- AlHI* dissociating to AlH* + I* on Al/Cu-terminated η2-CuAl(001) (b < c < a): RPBE//rev-vdW-DF2 (remark: this method puts whole depositions too far uphill) reaction energy with each species adsorbed separately -0.16 eV
- 2×2 Al adatom structure of clean AlN(0001), reaction GaCl3(g) → GaCl2* + Cl* (dissociative adsorption; GaCl2 goes to the Al rest atom and Cl to the Al adatom) at an adatom and the nearest rest atom (bare Al and bare Al), 1.00 nm² cell: rev-vdW-DF2//r2SCAN+rVV10 (remark: not checked against measurements; other bonds change too) E(product) − E(separated reactants) -4.06 eV